Calculated properties

1. clean InAs(110), reaction SiH4(g) → SiH3* + H* (dissociative adsorption; SiH3 goes to the As atom and H to the In atom) at two bonded surface atoms (bare In and bare As), 1.57 nm² cell: r2SCAN+rVV10 d_Si-As (new bond, final state) 2.37 Å, d_H-In (new bond, final state) 1.75 Å